{"formula": "spinel LiV2O4", "case": "metal: Li", "xc": "r2SCAN", "reductive stability limit versus lithium metal [V]": 2.28, "Li capacity of the first reduction step [mAh/g]": 155, "oxidative decomposition voltage relative to lithium metal [V]": 2.31, "Q_ox (first step, Li extraction) [mAh/g]": 54}
{"formula": "tantalum dioxide (TaO2)", "sg": "P21/c", "case": "metal: Li", "xc": "r2SCAN+rVV10", "reductive stability limit versus lithium metal [V]": 2.10, "Li capacity of the first reduction step [mAh/g]": 31}